Calculated properties

Compound & Case & Method & Remark & A_iso(¹⁷⁷Hf) [MHz] & ¹⁷⁷Hf dipolar HFC A_dip (A∥ = A_iso + 2A_dip) [MHz] \\
\hline
monoclinic hafnium oxide & calcium-fluorine pair (Ca(Hf)–F(O)), charge 0, spin 1/2, on the O site with 3 Hf at a mean 2.08 Å, about C1 symmetry, nucleus: Hf with 7 O at 2.04 to 2.26 Å, 4.01 Å from the atom with the most spin & DD-PBE0 on HSE06 geometries & this charge is never the stable one; the isotropic part lacks core polarization & 8.37 & 3.46 \\